DFT results

Si(111) with H termination away from the reaction site, reaction Br* + H* → HBr(g) (recombinative desorption) at two neighbouring top atoms (Ge-Br and Ge-H), 1.15 nm² supercell by transition-state theory on RPBE//r2SCAN+rVV10 (remark: r2SCAN+rVV10 missed its lab check on barriers; the products lie above the transition state) => common logarithm of the reaction rate constant over the barrier (s⁻¹) at T = 400 °C -2.2, common logarithm of the reaction rate constant over the barrier (s⁻¹) at T = 600 °C 1.4, common logarithm of the reaction rate constant over the barrier (s⁻¹) at T = 800 °C 3.7, common logarithm of the reaction rate constant over the barrier (s⁻¹) at T = 1000 °C 5.3
Rh interstitial in a-Ru70Ta30, seeded in the largest open-volume sites and relaxed, site-averaged by PBEsol on r2SCAN geometries (remark: not checked against measurements; a learned potential made the glass) => incorporation energy with respect to bulk Rh -0.33 eV
SiHBr2 adsorbed on Si-terminated ZrSi2(021) (axes c < a < b) by optB88-vdW//rev-vdW-DF2 (remark: the same calculation in rev-vdW-DF2 missed its lab check) => formation energy taking HBr(g), SiH4(g) and H2(g) as reference states -2.79 eV
decomposition of adsorbed CH3C(C)CHC(C)CH3 to adsorbed CH3C(C)CH and adsorbed CH3CC on Ru(0001) with 9.8 preadsorbed O atoms per nm², supercell area of 1.02 nm² by rev-vdW-DF2 (remark: this method missed its lab check on clean surfaces' barriers; the barrier may be too high, as the path starts above the reactants' lowest state) => transition-state energy relative to the adsorbed reactant 2.58 eV, activation energy of the reverse reaction from the separately adsorbed products 1.46 eV, difference in gas-referenced transition-state energy between the covered and clean surfaces (covered − clean) 2.53 eV
gas-phase CH3CH2I activation by Rh(CH2CHCH2)(CO)2 through oxidative addition to yield Rh(CH2CHCH2)(C2H5)I(CO)2 by transition-state theory with Eckart tunneling on ωB97M-V//ωB97X-D3(BJ) (remark: this method missed its lab check on rates; may be far slower at low pressure; backside and radical paths weren't searched) => log10(k∞/k_coll) at 100 °C -26.4, log10(k∞/k_coll) at 200 °C -22.1, log10(k∞/k_coll) at 300 °C -19.2, log10(k∞/k_coll) at 400 °C -17.2
W_Nb defect 1.2 Å beneath the Si-terminated (10-12) surface of NbSi2 by r2SCAN+rVV10 on rescaled rev-vdW-DF2 geometries (remark: the same calculation in rev-vdW-DF2 missed its lab check on pure metals) => substitution energy E_sub (W on the Nb site, elemental solid reference states) 0.82 eV, segregation energy relative to the equivalent site 4.1 Å below the surface (negative if this site is favored) 0.02 eV
polar orthorhombic (Pca21) Hf0.5Zr0.5O2 with Y on 6.25% of the cation sites and compensating vacancies on 1.56% of the O sites, clamped to the polar phase's (001) plane at 0% biaxial strain, in its own lowest orientation, one quasi-random Hf15Zr15Y2O63 cell by r2SCAN (remark: not checked against measurements) => computed electronic band gap (counting any defect levels) 3.9 eV
α-cristobalite SiO2(101) with 4.9 single silanols per nm², band of the wag of SiH2 bonded to two O (mixed with the Si-O stretch of OH bonded to Si; one mode per cell) at the reacting site after the step O-SiH3* + H2O → O-SiH2(OH)* + H2 (earlier: SiH3(NiPr2) binds at O-H and loses NiPr2 as HNiPr2), 1.6 nm² cell by r2SCAN+rVV10 (remark: the product may have lower forms) => share of the assigned vibration in the band 61 %
reaction of H3PO4 with GaCl2(H2O)–AsH2 (model compound for GaAs) that cleaves the Ga–As linkage in aqueous solution, extra explicit waters: 3, etchant: 1 M, path: new group binds to the metal first by PBE0-D3(BJ)/SMD//B3LYP-D4 (remark: this method missed its lab check; includes the metal's uptake of water; the metal may hold too few waters) => G_rel of the product complex (25 °C, reference: infinitely separated reactants) -8.2 kJ mol⁻¹
amorphous Si36O75H6 cell representing SiO2 with one OH per six silicon atoms, one CO2 molecule by PBE0-D3(BJ) on r2SCAN+rVV10 geometries (remark: not checked against measurements; the glass is a bond-switching model) => E_sol (most stable site, vs. free gas, < 0 if bound, median of 5 cells) -0.42 eV
gas-phase dissociative ionization e⁻ + TaCl2(NMe2) → TaCl2 + NMe2⁺ + 2 e⁻ by ωB97M-V//ωB97X-D3(BJ) (remark: not checked against measurements; a ground state's spin is unsure; spin-contaminated; the ion is taken intact, though it has a lower isomer) => thermodynamic energy threshold E_thr at 0 K 12.92 eV
aqueous conversion of [Cu(C3H4N2)(H2O)4]²⁺ (square pyramidal, doublet, ligand bound by 1 ring N, protonated at ring N) to [Cu(C3H4N2)(H2O)5]²⁺ (octahedral, doublet, ligand bound by 1 ring N, protonated at ring N), balanced by liquid water; ligand, in any protonation state: imidazole by ωB97M-V/SMD//B3LYP-D4 with no outer waters (remark: not checked against measurements) => standard free energy change ΔG° at 25 °C -1.1 kJ mol⁻¹
β-silicon nitride, Mg_Si, q = -2, defect density 1×10²⁰ cm⁻³, without phonon-carrier scattering, orientational average by HSE06 (partly with r2SCAN force constants) + T-matrix and Boltzmann transport (remark: the same calculation in r2SCAN missed its lab check on dopants that give free carriers; the defect's scattering is probably a little low; this method makes the pure crystal's conductivity far too high) => increase in thermal resistivity at 300 K 4.5 m K/kW
third transition state in the aqueous cleavage of the Si-O bond of Si(NHSiH3)(OSiH3)(OH)-OSiH3 (a cluster model of silicon oxynitride) by water, 3 further explicit waters, in pure water, associative path; at this point: H transfer by ωB97M-V/SMD//B3LYP-D4 => Wiberg bond index (WBI) for the Si-O bond to the departing group 0.42, net atomic charge of the silicon centre from intrinsic atomic orbitals 1.82 e, leaving O atom charge (IAO) -0.91 e
cubic hafnium nitride (HfN) (Fm-3m), Na diffusion via vacancies, substituting for Hf, as a complex with a vacant Hf site by PBEsol on r2SCAN geometries (remark: not checked against measurements) => Eb(solute–vacancy), with Eb > 0 for attraction 0.01 eV
β-Ga2O3(001) slab in vacuum (6 cation layers, bulk space group C2/m), 12.2 × 3.0 × 5.8 Å cell setting, 2×1 lateral supercell, uptake of 5 H2O per 37 Å² of each surface by r2SCAN+rVV10 (remark: not checked against measurements; some molecules are loosely bound and turn easily; sensitive to the arrangement of H; the k-mesh can miss a band edge) => IP (average of both sides) 8.21 eV, EA (average of both surfaces) 5.00 eV, computed electronic band gap (counting any surface states) 3.2 eV